Calculated properties

| crystal | case | theory | shortest bond from adsorbate Cu to surface Al [Å] |
|---|---|---|---|
| atomic Cu adsorbed on Al-terminated θ-CuAl2(001) precovered with 2.7 Al per nm² | 1.46 nm² cell | rev-vdW-DF2 | 2.44 |